{"compound": "amorphous InGaZnO4", "system": "O atom (neighbours Ga at 1.85 Å (which has 4 O), In at 2.12 Å (5 O), In at 2.15 Å (5 O); 3.6 Å from the defect) at an O vacancy (charge 0; the missing O was bonded to 3 In and 1 Ga; nearest metals Ga at 1.4 Å, In at 1.9 Å, In at 2.2 Å, In at 2.6 Å and Ga at 3.4 Å), 1 eV broadening, energies calibrated against the measured ZnO peak", "method": "r²SCAN with half a core hole", "remark": "such values missed their lab check; a learned potential made the glass", "E_onset (O K-edge, σ = 0.25 Mb) [eV]": 531.77, "centroid energy of the O K-edge absorption spectrum between 528 and 548 eV [eV]": 538.75, "X-ray absorption peak energy Ep (O K edge, 1st of 3 peaks) [eV]": 534.7, "O K-edge XAS peak position (peak 2 of 3) [eV]": 539.0, "oxygen K-edge NEXAFS peak position (3rd peak out of 3) [eV]": 547.1}